gas-phase reaction Si(nPr)(OMe)3 → Si(nPr)(OMe)2 + OMe by PBE0-D3(BJ) -> d(Si-O) to the leaving ligand in the reactant 1.642 Å, total WMBO to the leaving ligand 0.75, relaxed force constant (1/compliance constant) of the scissile bond 454 N/m, Bader charge of the leaving ligand in the reactant -0.83 e, D_e (frozen fragment geometries) 502 kJ mol⁻¹
the gas-phase reaction SiCl3(OSiMe3) → SiCl3 + OSiMe3 by PBE0-D3(BJ) -> d(Si-O) to the leaving ligand in the reactant 1.590 Å, total WMBO to the leaving ligand 0.83, relaxed force constant (1/compliance constant) of the scissile bond 576 N/m, Bader charge of the leaving ligand in the reactant -0.79 e, D_e (frozen fragment geometries) 557 kJ mol⁻¹
gas-phase reaction Si(OMe)3(dmae) → Si(OMe)3 + dmae, dmae: 2-dimethylaminoethoxo by PBE0-D3(BJ) -> d(Si-O) to the leaving ligand in the reactant 1.628 Å, d(Si-N) to the leaving ligand in the reactant 3.115 Å, total WMBO to the leaving ligand 0.80, relaxed force constant (1/compliance constant) of the scissile bond 480 N/m, Bader charge of the leaving ligand in the reactant -0.81 e, D_e (frozen fragment geometries) 526 kJ mol⁻¹
the gas-phase reaction SiF2(OH)2 → SiF2(OH) + OH by PBE0-D3(BJ) -> d(Si-O) to the leaving ligand in the reactant 1.616 Å, total WMBO to the leaving ligand 0.82, relaxed force constant (1/compliance constant) of the scissile bond 532 N/m, Bader charge of the leaving ligand in the reactant -0.81 e, D_e (frozen fragment geometries) 568 kJ mol⁻¹